Simulation summary

Q: What does PBEsol give for Sc₄Zn₂SeS (#12) (2 + 2 superlattice)?
A: The volume is 19 Å³ per atom.

Q: What does PBEsol give for the vanadium tungsten oxide VWO₄ (#11) (4 + 4 superlattice)?
A: The spin polarisation near the Fermi level is 57.22 % and the largest spin moment on one atom is 0.995 μB.

Q: What does r2SCAN give for La₂Pd₄Sb₂AsP (#11) (2 + 2 superlattice)?
A: The density of states within about 0.4 eV of the Fermi level is 0.367 states/eV per atom.

Q: What does PBEsol give for RuIrNi4Al2C (P4/mmm) (2 + 2 superlattice)?
A: The density of states within about 0.4 eV of the Fermi level is 0.640 states/eV per atom.

Task: estimate the GAM result for intermetallic MoWPt₄Pd₄ (#10) (1 + 1 superlattice) (remark: doubtful: it includes the strain energy of another functional's geometry).
Answer: formation energy -0.1 eV per atom

Q: What does PBEsol give for ZnHgAs₂P₂ (#5) (1 + 1 superlattice)?
A: The volume is 21 Å³ per atom.

Task: estimate the LDA result for intermetallic CaMgCu₂ (#123) (remark: doubtful: it includes the strain energy of another functional's geometry).
Answer: formation energy 0.0 eV per atom

Q: What does HSE06 give for Hf4Au2AlIn (P4/mmm) (1 + 1 superlattice)?
A: The computed band gap is 0.0 eV.